Simulation summary

monoclinic HfO2 [P21/c], F on O's site next to Sn on Hf's site, charge 0, spin 1/2, on the O site with 3 Hf at a mean 2.08 Å, about C1 symmetry, nucleus: O with 2 Hf at 2.04 to 2.06 Å and 1 Sn at 2.15 Å, 2.15 Å from the atom with the most spin by r2SCAN on HSE06 geometries (remark: this charge is never the stable one) → quadrupolar coupling constant χ of oxygen-17 1.20 MHz, N↑ − N↓ in the atom's Voronoi cell 0.056 electrons